Computed values

(2×2) phase of fcc-site O on Pt(111) at 1/4 ML coverage, surface Pt atom (bonded to 9 Pt, and to Cl of the adsorbate; 1.2 Å below the adsorbate-free surface's top heavy atom) beside reacted SiMe3Cl (split into C3H9Si (on O) and Cl (on Pt)), adsorbed at a surface density of 0.94 × 10¹⁴ per cm² / RPBE ΔSCF on r²SCAN+rVV10 geometries (remark: its lab check passed, but had no case like this; other products may be lower) / core-level Pt 4f7/2 binding energy (from the Fermi level, calibrated to one measured line) 71.20 eV / core-level Pt 4f7/2 binding-energy shift (relative to the substrate's own line) 0.14 eV